First-principles data

Crystal & Symmetry & Method & Result \\
\hline
La9ThAl2N5 & No. 123 & PBEsol & E_form -0.98 eV/atom \\
Li5Au6Al & No. 10 & r2SCAN & theoretical density 11.50 g/cm³; decomposition energy (negative if stable) 1 meV per atom; cohesive energy (E_coh) 3.21 eV/atom; density of states at the Fermi energy 0.25 per eV per atom \\
Rh5Ge3 & No. 164 & r2SCAN & magnetization M 0.00 μB/atom \\
NaCaMnV2(PO4)3 & No. 15 & r²SCAN+U & modulus of rigidity 49 GPa; Young's modulus of elasticity 128 GPa \\